Computed values

* reaction [Ti(C₂O₄)₂(OH)₂]²⁻ + C₂H₂O₄ ⇌ [Ti(C₂O₄)₃]²⁻ + 2 H₂O in aqueous solution, ligand, in any protonation state: oxalate: r²SCAN-D4/SMD//B3LYP-D4 with 12 explicit outer waters (remark: not checked against measurements, and ωB97M-V/SMD's mean absolute error on binding constants is 2.5 log units) log10 of the equilibrium constant at 25 °C 0.3
* formation of [Hf(C₅H₇O₂)₂(OH)₂(H₂O)] and H₂O from [Hf(C₅H₇O₂)(OH)₃(H₂O)] and C₅H₈O₂ in aqueous solution, ligand, in any protonation state: acetylacetonate: ωB97M-V/C-PCM//B3LYP-D4 with no outer waters (remark: not checked against measurements, and ωB97M-V/SMD's mean absolute error on binding constants is 9.3 log units) log10 of the equilibrium constant at 25 °C 4.3
* aqueous conversion of [Mo(OH)₄(H₂O)₂] and C₆H₈O₇ into [Mo(C₆H₆O₇)(OH)₂(H₂O)] with elimination of 3 H₂O, ligand, in any protonation state: citrate: r²SCAN-D4/SMD//B3LYP-D4 with no outer waters (remark: not checked against measurements, and ωB97M-V/SMD's mean absolute error on binding constants is 9.3 log units) log10 of the equilibrium constant at 25 °C 12.0
* reaction [TiO(OH)₄]²⁻ + C₄H₆O₅ ⇌ [Ti(C₄H₃O₅)(OH)₃]²⁻ + 2 H₂O in aqueous solution, ligand, in any protonation state: L-malate: r²SCAN-D4/SMD//B3LYP-D4 with no outer waters (remark: not checked against measurements, and ωB97M-V/SMD's mean absolute error on binding constants is 9.3 log units) log10 of the equilibrium constant at 25 °C 26.4
* the aqueous equilibrium [TiO(OH)4]²⁻ + C6H6O3 ⇌ [TiO(C6H5O3)(OH)3]²⁻ + H2O, ligand, in any protonation state: maltolate: DLPNO-CCSD(T)/CBS//B3LYP-D4 plus ωB97M-V/SMD solvation with no outer waters (remark: not checked against measurements, and ωB97M-V/SMD's mean absolute error on binding constants is 9.3 log units) log10 of the equilibrium constant at 25 °C 6.8
* aqueous conversion of [TaO(OH)₃(H₂O)₂] and C₉H₇NO into [Ta(C₉H₆NO)(OH)₄] with elimination of 2 H₂O, ligand, in any protonation state: 8-hydroxyquinolinate: PBE0-D3(BJ)/SMD//B3LYP-D4 with no outer waters (remark: not checked against measurements, and ωB97M-V/SMD's mean absolute error on binding constants is 9.3 log units) log10 of the equilibrium constant at 25 °C 9.2
* aqueous reaction [TaO(OH)₄(H₂O)]⁻ + C₃H₆O₃ → [Ta(C₃H₄O₃)(OH)₄]⁻ + 2 H₂O, ligand, in any protonation state: L-lactate: ωB97M-V/SMD//B3LYP-D4 with 12 explicit outer waters (remark: not checked against measurements, and ωB97M-V/SMD's mean absolute error on binding constants is 2.5 log units) log10 of the equilibrium constant at 25 °C 9.9, standard Gibbs energy of reaction at 25 °C -56.6 kJ/mol
* reaction [Ti(H₃SiO₄)(OH)₅]²⁻ + H₄SiO₄ ⇌ [TiO(H₃SiO₄)₂(OH)₂]²⁻ + 2 H₂O in aqueous solution, ligand, in any protonation state: silicate: r²SCAN-D4/SMD//B3LYP-D4 with 12 explicit outer waters (remark: not checked against measurements, and ωB97M-V/SMD's mean absolute error on binding constants is 2.5 log units) log10 of the equilibrium constant at 25 °C -1.1
* ligand exchange between [Ge(OH)₅]⁻ and C₆H₆O₃ yielding [Ge(C₆H₅O₃)(OH)₄]⁻ and H₂O in aqueous solution, ligand, in any protonation state: maltolate: DLPNO-CCSD(T)/CBS//B3LYP-D4 plus ωB97M-V/SMD solvation with no outer waters (remark: not checked against measurements, and ωB97M-V/SMD's mean absolute error on binding constants is 9.3 log units) log10 of the equilibrium constant at 25 °C 1.4
* [B(C₂H₃O₂)(OH)₂](aq) + C₂H₄O₂ ⇌ [B(C₂H₃O₂)₂(OH)(H₂O)](aq), ligand, in any protonation state: acetate: ωB97M-V/SMD//B3LYP-D4 with no outer waters (remark: not checked against measurements, and ωB97M-V/SMD's mean absolute error on binding constants is 9.3 log units) log10 of the equilibrium constant at 25 °C -7.0, standard Gibbs energy of reaction at 25 °C 40.0 kJ/mol
* formation of [Ta(C₅H₉NO₂)(OH)₅] and H₂O from [TaO(OH)₃(H₂O)₂] and C₅H₉NO₂ in aqueous solution, ligand, in any protonation state: L-prolinate: ωB97M-V/SMD//B3LYP-D4 with 12 explicit outer waters (remark: not checked against measurements, and ωB97M-V/SMD's mean absolute error on binding constants is 2.5 log units) log10 of the equilibrium constant at 25 °C 0.2, standard Gibbs energy of reaction at 25 °C -1.4 kJ/mol
* the aqueous equilibrium [WO(OH)3(H2O)2] + H3PO4 ⇌ [WO(H2PO4)(OH)2(H2O)2] + H2O, ligand, in any protonation state: phosphate: LC-ωPBE-D3(BJ)/SMD//B3LYP-D4 with no outer waters (remark: not checked against measurements, and ωB97M-V/SMD's mean absolute error on binding constants is 9.3 log units) log10 of the equilibrium constant at 25 °C 7.6